| crystal | symmetry | system | method | remark | result |
|---|---|---|---|---|---|
| HfTiGe2Si2 | C2, no. 5 | - | DFT-PBEsol | - | density of states within about 0.2 eV of the Fermi energy 0.340 states/eV per atom |
| europium telluride | Fm-3m, no. 225 | - | DFT (LDA) | doubtful | density of states within about 0.2 eV of the Fermi energy 0.646 states/eV per atom; spin polarisation in the vicinity of the Fermi level 81.07 % |
| 3R-tantalum disulfide | - | freestanding sheet, 3-layer | optB88-vdW | - | density of states within about 0.2 eV of the Fermi energy 0.773 states/eV per atom |
| PtCoOSe | R3m, no. 160 | (11-20) slab, 7.9 Å thick film | revPBE | - | density of states within about 0.2 eV of the Fermi energy 0.594 states/eV per atom |
| NiAuSn2 | P-3m1, no. 164 | - | DFT-PBEsol | - | density of states within about 0.2 eV of the Fermi energy 0.480 states/eV per atom; avg. Fermi velocity vF 7.022 10⁵ m/s |
| TiAl2 | Cmmm | - | DFT (LDA) | - | density of states within about 0.2 eV of the Fermi energy 0.423 states/eV per atom |
| Y2In | P6_3/mmc, no. 194 | (11-20) slab, 10.6 Å thick film | DFT-PBE | - | density of states within about 0.2 eV of the Fermi energy 1.140 states/eV per atom |
| RhPtPb4 | Cmme, no. 67 | (110) slab, 10.1 Å thick film | DFT-PBE | - | density of states within about 0.2 eV of the Fermi energy 0.706 states/eV per atom |
| Ta4InTe4Se4 | F-43m, no. 216 | (001) slab, 5.6 Å thick film | DFT-r2SCAN | - | density of states within about 0.2 eV of the Fermi energy 0.696 states/eV per atom |
| CrZnTe2 | R-3m, no. 166 | (11-20) slab, 7.9 Å thick film | DFT-PBEsol | not the ground state | density of states within about 0.2 eV of the Fermi energy 0.431 states/eV per atom; spin polarisation in the vicinity of the Fermi level 42.12 %; largest single-site spin moment (m_max) 3.530 μ_B |
| ordered Hf0.6Zr0.4N | C2/m, no. 12 | - | DFT-PBE | - | density of states within about 0.2 eV of the Fermi energy 0.332 states/eV per atom |
| HfNi | - | (001)-oriented slab, ~10 Å thick | PW91 | - | density of states within about 0.2 eV of the Fermi energy 0.806 states/eV per atom |